LiNbN2 [Fdd2, no. 43]; r2SCAN meta-GGA; density ρ 5.22 g/cc; energy above the convex hull of competing phases 9 meV atom⁻¹; cohesive energy 5.53 eV/atom
Al3SbTe6 [P31m, no. 157]; r2SCAN+rVV10; net spin moment 0.00 μB per atom
α-SnS [Pnma]; r2SCAN meta-GGA; E_f -0.49 eV/atom [lab value: formation enthalpy -24 kcal/mol, or -0.52 eV/atom (298 K)]
CrF3 [P6/mmm, no. 191]; r2SCAN+U; largest local moment 2.40 μB; μ0M 0.00 T; FM stabilisation energy against the most favourable competing order -31 meV per magnetic atom [lab value: CrF3 (rhombohedral VF3 type, R-3c): ordered moment 3 μB (for Cr, neutron diffraction)]
KTl [R-3, no. 148]; the learned potential PET-MAD, at its own relaxed structure and not DFT's; V0 (MLIP-relaxed structure) 44.09 Å3/atom; MLFF-predicted E_form after MLFF relaxation -0.115 eV/atom; ML-potential decomposition energy (negative if stable, all structures relaxed with the same potential) 90 meV atom⁻¹ [lab value: KTl (Cmce): formation enthalpy -13.5 kcal/mol (298 K)]
TlBa4Cu3O8 [P4/mnc, no. 128]; r2SCAN meta-GGA; E_f -1.80 eV/atom
Ti4MoAl5 [P4/m]; r2SCAN meta-GGA; net spin moment 0.00 μB per atom
MgZrF6 [R-3, no. 148]; HSE06 hybrid DFT; calculated direct gap Eg^dir 9.25 eV
K2BaO2 [P-3m1, no. 164]; G0W0@r2SCAN; smallest vertical quasi-particle gap at the G₀W₀ level with an r²SCAN reference 4.40 eV; G₀W₀/r²SCAN gap difference Eg(direct) − Eg(fundamental) 0.31 eV
MnOF [Cmmm, no. 65]; r2SCAN+rVV10; atomic volume 10.9 Å3/atom
NaAg4Mn2Cl12 [P2/m, no. 10]; r2SCAN+U+rVV10; E_f -1.00 eV/atom
LiPb2CuO4 [I4mm, no. 107]; r2SCAN meta-GGA; density ρ 7.15 g/cc; energy above the convex hull of competing phases 136 meV atom⁻¹; cohesive energy 3.91 eV/atom
HfZnP2 [P3m1]; HSE06 hybrid DFT; E_f -0.74 eV/atom
LiMoO2 [Pmmn]; r2SCAN+U; net spin moment 0.00 μB per atom
PtGe2 [Pa-3]; GGA-PBE; density ρ 9.84 g/cc; energy above the convex hull of competing phases 81 meV atom⁻¹; cohesive energy 4.60 eV/atom; electronic density of states at the Fermi level N(EF) 0.52 per eV per atom
Rb2BaCaBr6 [Fm-3m, no. 225]; r2SCAN+rVV10; E_f -2.16 eV/atom
Rb2AuBr [Fm-3m]; r2SCAN+rVV10; compression modulus 19 GPa
KIF4 [I4/mcm]; r2SCAN meta-GGA; E_f -2.04 eV/atom
BaCaSn [Pnma, no. 62], temperature: 300, doping: 20; r2SCAN's bands with HSE06's correction to the gap (with spin-orbit coupling); calculated Eg with SOC (negative values indicate band overlap) 0.59 eV
AgBiI4 [P2/m, no. 10]; r2SCAN+rVV10; atomic volume 37.8 Å3/atom
Li2CoGeO4 [Pmn21]; r2SCAN+U; calculated electronic band gap 3.14 eV
Li2C2O4 [Pnnm, no. 58]; HSE06 hybrid DFT; atomic volume 10.8 Å3/atom
ScNi2CuZn2 [P6/mmm, no. 191]; r2SCAN meta-GGA; shear modulus 51 GPa; elastic modulus 135 GPa
K2CeCu2S4 [C2/m, no. 12]; HSE06 hybrid DFT; calculated electronic band gap 1.29 eV
Ag5Fe3Ga2S10 [Pm, no. 6]; r2SCAN meta-GGA; E_f -0.49 eV/atom
BaSr3S4 [Pm-3m, no. 221]; r2SCANh; atomic volume 29.1 Å3/atom
TlCuHgTeSe [Pnma, no. 62]; HSE06 hybrid DFT; calculated electronic band gap 0.57 eV
CaY2ZrO6 [P2_1, no. 4]; r2SCAN meta-GGA; density ρ 5.00 g/cc; energy above the convex hull of competing phases 42 meV atom⁻¹; cohesive energy 7.00 eV/atom
Tl2P2S6 [Immm, no. 71]; r2SCAN+rVV10; E_f -0.42 eV/atom
BiCdO2Cl [I4mm, no. 107]; r2SCAN+rVV10; density ρ 7.33 g/cc; energy above the convex hull of competing phases 70 meV atom⁻¹; cohesive energy 3.54 eV/atom
EuGeSbO6 [P312, no. 149], U: 5, valence: 3; r2SCAN+U, with Eu³⁺ and U = 5 eV; highest filled 4f level in r2SCAN+U -3.6 eV; r2SCAN+U energy of the lowest unoccupied 4f state 2.2 eV
NiFeF6 [P2_1/c, no. 14]; r2SCAN+U; largest local moment 4.06 μB; μ0M 0.00 T; FM stabilisation energy against the most favourable competing order -14 meV per magnetic atom